Computed values

(010) NbTa2C3 surface (Immm, orthorhombic), 8.9 Å film / DFT-LDA / WF: 3.88 eV
galena (PbS), (110) surface plane, 12.5 Å film / MS2 / electron affinity: 3.46 eV; vs lab value: PbS (Fm-3m): electron affinity 4.6 eV (300 K)
CoReP (Pnma, orthorhombic) / PET-OMat-S (machine-learned potential) / lowest Γ-point phonon frequency excluding acoustic modes (imaginary reported as negative): 123.2 cm^-1
GaInSe2 (R3m, rhombohedral), point defect In(Ga)^×, 28-atom cell / rev-vdW-DF2 / theoretical widest gap in the density of states around EF: 0.264 eV / theoretical HOMO-LUMO gap: 0.264 eV
(11-20) NiAs-type CrSb surface, 7.9 Å film / DFT (PBEsol) / ⟨dNN⟩: 2.651 Å / vertical distance between the film's topmost and bottommost nuclei: 6.109 Å / separation of the closest pair of atoms: 2.647 Å
(11-20) AlScN2 surface (P3m1, trigonal), 6.7 Å film / HSE06 hybrid DFT / theoretical band gap Eg: 3.25 eV
In2Ga3BAl2P8 (Pm, monoclinic) / DFT (PBEsol) / empirically estimated Vickers hardness: 7.096 GPa / polycrystalline longitudinal sound velocity: 6.163 km/s / polycrystalline transverse sound velocity: 3.486 km/s / θD from the mean sound velocity: 424.1 K
GaZn17Se3S6Te9 (Cm, monoclinic) / AM05 (remark: doubtful) / maximum local spin moment: 0.062 μ_B
CuTi2 (I4/mmm, tetragonal), point defect Mo(Ti), 1 in 18 / DFT (PBEsol) / DOS within ~0.4 eV of EF: 0.888 states/eV per atom
MnS (R-3m, rhombohedral), point defect Cd(Mn), 1 in 14 / r2SCAN meta-GGA / total magnetic moment per cell: 5 μ_B / maximum local spin moment: 4.348 μ_B
B-Ta2O5, point defect V(Ta)^×, 28-atom cell / r2SCAN meta-GGA / total magnetic moment per cell: 1 μ_B / maximum local spin moment: 0.381 μ_B
Bi2Sb2SeTe5 (Pm, monoclinic), free-standing 2D crystal, 3 layers / PET-OMat-S+D3(BJ) (machine-learned potential) / energy of cleavage: 0.40 J/m2
Y4HfTi2SnO14 (C2/m) / DFT (PBEsol) / enthalpy of mixing ΔH_mix from the R-3m end members Y4Ti3SnO14 and Y4Hf3SnO14: 1.034 meV/atom
Sb3Ga3Se6TeS2, free-standing 2D crystal / HSE06@PBE / theoretical band gap Eg: 0.79 eV
Hf3SrBa2O9 (P2/m, monoclinic), point defect V(Hf)^× (site 1 of 2), 30-atom cell / DFT (PBEsol) / average outward movement of the atoms coordinating the defect site: 0.080 Å / maximum change in position of a host atom: 0.266 Å
Al4YLa (F-43m, cubic), point defect Zr(La), 1 in 4 / PET-OMat-S (machine-learned potential) / substitutional energy: 0.19 eV
Al7Cu (C2/m, monoclinic), point defect V(Al)^× (site 4 of 4), 32-atom cell / r2SCAN meta-GGA / DOS within ~0.4 eV of EF: 0.359 states/eV per atom
(100) beta-Ga2O3 surface, 6.1 Å film / PBE0@PBE / VBM depth below vacuum: 8.80 eV
(11-20) Mg4S2SeTe surface (P3m1, trigonal), 8.4 Å film / HSE06 hybrid DFT / VBM depth below vacuum: 6.34 eV
RbNaH2O2 (Pm) / DFT (PBE) / cell length a: 4.296 Å / b: 4.130 Å / c-axis lattice parameter: 6.149 Å
vacancy-ordered double perovskite SnCs2I6 / DFT (PBE) / GH: 3.41 GPa / polycrystalline Young's modulus (Hill): 8.75 GPa / c11: 9.11 GPa / c12: 5.51 GPa / c44: 5.23 GPa / Poisson's ratio (Voigt–Reuss–Hill average): 0.283
MnFePtNi9 (Amm2) / DFT-LDA / theoretical band gap Eg: 0.00 eV
δ-GaSe, free-standing 2D crystal, 1 layer / HSE06@PBE / electron affinity: 3.48 eV; vs lab value: GaSe (phase not stated): electron affinity 3.35 eV
IrRh5 (C2/m), (100) surface, 19.9 Å film / DFT (PBE) / WF: 5.11 eV
(111) CaF2-type NiSi2 surface, 18.7 Å film / PET-OMat-S (machine-learned potential) / surface energy γ: 1.10 J/m2
SnTiBa2O6 (Pmm2, orthorhombic), point defect Fe(Ti), 1 in 4 / r²SCAN+rVV10 / total magnetic moment per cell: 4 μ_B / maximum local spin moment: 2.980 μ_B
SiGe (P21/m, monoclinic), point defect Ga(Si) (next to 1 Ge and 3 Si), under -1.2% of biaxial strain in the (001) plane ({110} on the underlying cubic axes), 12.5% Ga / AM05 / theoretical widest gap in the density of states around EF: 0.216 eV / theoretical HOMO-LUMO gap: 0.000 eV; vs lab value: Si0.5Ge0.5 (alloy, amorphous): optical gap 1.43 eV (film, hydrogenated a-Si,Ge:H, about 50 at.% Ge, magnetron sputtered, Tauc plot)
(10-10) TiZr2N3 surface (P-3m1, trigonal), 5.5 Å film / DFT (PBE) / DOS within ~0.2 eV of EF: 0.573 states/eV per atom
Mo2SeTe3 (P21/m) / DFT-LDA (remark: doubtful: it includes the strain energy of another functional's geometry) / enthalpy of formation: -0.34 eV atom⁻¹
Al4Sr (I4/mmm, tetragonal), point defect Ba(Sr), 1 in 5 / DFT (PBEsol) / DOS within ~0.4 eV of EF: 0.292 states/eV per atom
Hg2SiO4 (Fddd, orthorhombic), point defect Sb(Si), 1 in 4 / PBE+D3(BJ) (remark: doubtful) / total magnetic moment per cell: 0.153 μ_B / maximum local spin moment: 0.010 μ_B
Al2AsP (P-4m2) / PBE+D3(BJ) / enthalpy of mixing ΔH_mix from the F-43m end members AlAs and AlP: 7.346 meV/atom